1. TaAl6, (101) film, about 8 Å thick ({771} on the underlying cubic axes): DFT-HSE06 density of states within about 0.2 eV of the Fermi level 0.436 states/eV per atom
2. CaYCu2Ge2 in P-3m1, (11-20) surface, 4.2 Å film: DFT-PBEsol density of states within about 0.2 eV of the Fermi level 0.825 states/eV per atom
3. rhombohedral SrIrNiZn in R3m: GAM density of states within about 0.2 eV of the Fermi level 0.567 states/eV per atom, mean Fermi velocity 3.570 10⁵ m/s
4. rhombohedral SrAu₃(112̄0) in R3̄m, 7.0 Å slab: AM05 density of states within about 0.2 eV of the Fermi level 0.288 states/eV per atom
5. MgLaNiAl in Cmc21, (110) surface, 4.0 Å film: DFT-HSE06 density of states within about 0.2 eV of the Fermi level 0.653 states/eV per atom
6. tetragonal LaSnO(100) in P4/nmm, 6.1 Å slab: DFT-HSE06 density of states within about 0.2 eV of the Fermi level 0.127 states/eV per atom
7. Y2CuSe in Cmcm, (100) surface, 11.6 Å film: DFT-PBEsol density of states within about 0.2 eV of the Fermi level 0.779 states/eV per atom
8. TaCoNiSi3 in R3m, (11-20) surface, 3.9 Å film: DFT-PBEsol density of states within about 0.2 eV of the Fermi level 0.580 states/eV per atom
9. trigonal Sr₂PtSn₆(0001) in P3̄m1, 18.0 Å slab: DFT-PBEsol (remark: doubtful: the cells may differ in a second way, such as a distortion that only some of them made, so their differences needn't come from the stated change) density of states within about 0.2 eV of the Fermi level 0.599 states/eV per atom
10. tetragonal YRh₂As₂(100) in P4/nmm, 8.3 Å slab: DFT-HSE06 density of states within about 0.2 eV of the Fermi level 0.280 states/eV per atom
11. tetragonal RuPt₅Pd₄ in P4/mmm: DFT-PBEsol density of states within about 0.2 eV of the Fermi level 1.581 states/eV per atom, shear modulus (Hill average) 86.25 GPa, Young's modulus (Hill average) 232.8 GPa, elastic constant C11 408.1 GPa, elastic constant C12 163.3 GPa, elastic constant C13 212.9 GPa
12. BaSr₂Ga₂Si₂, (010) slab, ~12 Å thick, indexed on the ordered crystal's axes: DFT-r2SCAN density of states within about 0.2 eV of the Fermi level 0.487 states/eV per atom